Simulation summary

compound	space group	case	theory	remark	result
tetragonal RhRu	P4/mmm	-	r2SCAN meta-GGA	doubtful	energy of mixing from Rh and Ru in the Fm-3m structure 6.443 meV/atom
infinite-layer SrCuO2	P4/mmm	-	r2SCAN meta-GGA	-	elastic Debye temperature 501.5 K
tetragonal Ag₄In	I4/m	-	HSE06 hybrid DFT	-	density of states within about 0.4 eV of the Fermi level 0.246 states/eV per atom
orthorhombic Cu₃Ru₃W₂	Amm2	-	GGA-PBEsol	-	formation energy 0.13 eV per atom
trigonal BaGe₂Si₂	P3̄m1	-	HSE06 hybrid DFT	doubtful: it includes the strain energy of another functional's geometry	formation energy -0.13 eV per atom
FeGaSn	F-43m	-	rSCAN	not the ground state; doubtful	formation energy 0.34 eV per atom
HfOI2	Cm	-	DD-RSH-CAM+SOC	-	computed band gap 1.68 eV
monoclinic BrC₂N₂Rb	C2/m	-1.5% isotropic strain within the (001) plane	GGA-PBEsol	without LO-TO splitting	highest zone-center phonon frequency 2139 cm⁻¹
ScTaAg	P4/nmm	-	GGA-PBEsol	-	elastic constant C33 166.2 GPa; elastic constant C44 57.23 GPa; Drude plasma energy (mean over directions) 3.715 eV; Drude plasma energy (in the basal plane) 3.864 eV; Drude plasma energy (along c) 3.398 eV; resistivity times mean free path, ρλ (mean over directions) 15.04 10⁻¹⁶ Ω m²
rhombohedral AlGaO₃	R3c	-	r2SCAN meta-GGA	without LO-TO splitting	highest zone-center phonon frequency 729 cm⁻¹
monoclinic AsCl₃Zn₃	Pm	-	GGA-PBEsol	-	computed band gap 1.04 eV
tetragonal Ag₂MgS₄Si	I4̄2m	-	SevenNet-l3i5 (machine-learned potential)	-	shear modulus (Hill average) 15.07 GPa; Young's modulus (Hill average) 41.56 GPa; elastic constant C11 71.27 GPa; elastic constant C12 51.54 GPa; elastic constant C13 48.79 GPa; elastic constant C33 72.77 GPa
hexagonal As₂AuBa₂Hg	P6̄m2	-	r2SCAN meta-GGA	-	density of states within about 0.2 eV of the Fermi level 0.649 states/eV per atom
RbCrF6	R-3	-	HSE03	doubtful	volume 16.4 Å³ per atom
rhombohedral Cu₃S₂	R32	-	GGA-PBEsol	-	density of states within about 0.4 eV of the Fermi level 0.717 states/eV per atom
orthorhombic BaITe	Immm	-	PBEsol+D3(BJ)	-	computed band gap 0.43 eV